Calculated properties

| Compound | System | Functional | Ge-H distance (bond to the leaving group) [Å] | Ge-O distance (new bond) [Å] | Angle between the new bond and the bond to the leaving group [degrees] |
|---|---|---|---|---|---|
| first intermediate in the aqueous cleavage of the Ge-H bond of GeH3-H by OH⁻ with N(CH3)4⁺ | 3 further explicit waters, etchant at 1 mol/L, its parts already together, associative path; at this point: adduct | B3LYP-D4/C-PCM | 1.656 | 2.210 | 177 |